formula & symmetry & functional & tuned short-range Fock exchange fraction α [%] & second central moment of the Wannier function used in the tuning procedure [Å²] \\
\hline
platinum tin sulfide PtSnS & P2₁3 & an optimally tuned hybrid (PBE-based) & 16.5 & 5.45 \\
SrY2S4 & Pnma & an optimally tuned hybrid (PBE-based) & 33.5 & 2.34 \\
Ba7W4O19 & C2/m & an optimally tuned hybrid (PBE-based) & 22.7 & 1.55 \\
scheelite-type AgReO₄ & - & an optimally tuned hybrid (PBE-based) & 41.7 & 0.78 \\